Simulation summary

When the (101) surface of Ta2Si (ditantalum silicide) [I4/mcm] is calculated with r²SCAN, the γ_surf is 2.78 J/m2.

We ran r²SCAN on the W3B(131) surface [Cmcm] and found that its γ_surf is 3.38 J/m2.

We ran r²SCAN on the Li2Ca3Rh7(0001) surface [R-3m] and found that its γ_surf is 1.15 J/m2.

We ran GGA-PBE on the BaAu(101) surface [Pnma] and found that its γ_surf is 0.44 J/m2.

We ran r²SCAN on the RhSn2(211) surface [I4/mcm] and found that its γ_surf is 0.91 J/m2.

We ran r2SCAN+rVV10 on the LiZnVS4(100) surface [I-4] and found that its γ_surf is 0.38 J/m2.

We ran r2SCAN+rVV10 on the BaAuP(10-13) surface [P63/mmc] and found that its γ_surf is 0.96 J/m2.

We ran r2SCAN+rVV10 on the CdI2-type magnesium diiodide(01-13) surface [P-3m1] and found that its γ_surf is 0.19 J/m2.

When the LaIr(100) surface [Pm-3m] is calculated with GGA-PBE, the γ_surf is 0.98 J/m2.

We ran r2SCAN+rVV10 on the ScInS2(0001) surface [P63/mmc] and found that its γ_surf is 0.23 J/m2.

When the Lu2CdS4(101) surface [Pnma] is calculated with r2SCAN+rVV10, the γ_surf is 0.89 J/m2.

When the YNiSb(100) surface [F-43m] (another termination, nonmagnetic calculation) is calculated with r2SCAN+rVV10 (remark: may be polar), the γ_surf is 1.52 J/m2.

When the BaNiPoO6(10-11) surface [P312] (spin polarisation off) is calculated with r2SCAN+rVV10 (remark: may be polar), the γ_surf is 0.87 J/m2.

We ran r2SCAN+rVV10 on the BaPt2(10-11) surface [P6/mmm] and found that its γ_surf is 1.20 J/m2.

When the Heusler LuPd2In(110) surface is calculated with r²SCAN, the γ_surf is 1.19 J/m2.

When the Ir2AlB2(105) surface [I4/mmm] is calculated with GGA-PBE, the γ_surf is 1.82 J/m2.